[DFT-PBEsol] ordered SrScIn0.75Ga0.25 (space group I4mm), ε_[110] = +2%, uniaxial: volume = 30.6 Å³/atom
[HISS] ordered Sn0.6Si0.3Ge0.1 (space group R3m): volume = 28.4 Å³/atom